scalar-relativistic r2SCAN run on isolated neutral Cr–Au diatomic system, lowest electronic state found, spin-unrestricted finished: net number of unpaired spins (2.2 Å apart) = 5
rev-vdW-DF2 run on the reaction Al(N(CH3)2)F2* → AlF2* + N(CH3)2* on Al/Ir-terminated IrAl(110) (remark: this method missed its lab check) finished: activation barrier from the adsorbed reactant = 0.93 eV, energy of the transition state relative to the gas-phase reactant = -1.69 eV
harmonic transition-state theory on optB88-vdW//rev-vdW-DF2 run on the reaction SiHCH3* → SiCH3* + H* on Mo(110) (remark: the same calculation in rev-vdW-DF2 missed its lab check on barriers; the saddle is mainly another motion than the bond's breaking) finished: log10 of the forward rate constant in s⁻¹ (200 °C) = 10.1, log10 of the forward rate constant in s⁻¹ (300 °C) = 10.6, log10 of the forward rate constant in s⁻¹ (400 °C) = 10.9, log10 of the backward rate constant in s⁻¹ (300 °C, per site at unit coverages) = 7.3
PBE0-D3(BJ)//ωB97X-D3(BJ) run on neutral loss of NCO on electron ionization of gaseous SnCl3(NCO) (products: SnCl3⁺ + NCO + 2 e⁻) (remark: not checked against measurements) finished: thermochemical threshold energy at 0 K = 12.10 eV
PBEsol run on o-HfO2 (Pca2₁, polar), (011) film at +1% biaxial strain, uniform polarization reversal through the tetragonal structure (remark: not checked against measurements; the tetragonal structure is no minimum here, so the path may pass by others) finished: switching barrier = 84.2 meV per formula unit, spontaneous polarization (half the charge switched along c) = 52.0 μC/cm²
r2SCAN ΔSCF on r2SCAN+rVV10 geometries run on clean Si(100)-p(2×2) surface with asymmetric dimers, F atom (bonded to Si; one of 2 alike) of intact adsorbed SiF2, coverage 0.85 per nm² (remark: not checked against measurements) finished: core-level F 1s binding-energy shift (relative to F bonded to Si in gaseous SiF2) = -2.21 eV, initial-state part of the F 1s shift (relative to F bonded to Si in gaseous SiF2) = -0.06 eV, final-state (screening) part of the F 1s shift (relative to F bonded to Si in gaseous SiF2) = -2.15 eV
harmonic transition-state theory on optB88-vdW//rev-vdW-DF2 run on dissociation of adsorbed SiCl2I2 into SiClI2* and Cl* on Si-terminated NbSi2(10-12) (remark: the same calculation in rev-vdW-DF2 missed its lab check on barriers; only an estimate, as no saddle converged) finished: log10 of the forward rate constant in s⁻¹ (200 °C) = 9.9, log10 of the forward rate constant in s⁻¹ (300 °C) = 10.3, log10 of the forward rate constant in s⁻¹ (400 °C) = 10.6, log10 of the backward rate constant in s⁻¹ (300 °C, per site at unit coverages) = -1.6, log10 of the reaction probability per collision from the gas (300 °C) = -0.8
HSE06+D3(BJ) + transition-state theory with a kT/h prefactor run on an N vacancy near the interface of h-BN on monolayer MoS2, 1.8 Å into the h-BN from interface 1, total charge +2, reaction: H in the N vacancy → the vacancy + H on a nearby anion (remark: one path at one site in one model; more than one step, with one saddle converged; not checked against measurements) finished: log10 of the zero-point-corrected forward rate per second (at 125 °C) = -3.6, log10 of the zero-point-corrected forward rate per second (at 400 °C) = 3.4, log10 of the zero-point-corrected reverse rate per second (at 125 °C) = 5.9, log10 of the zero-point-corrected reverse rate per second (at 400 °C) = 9.0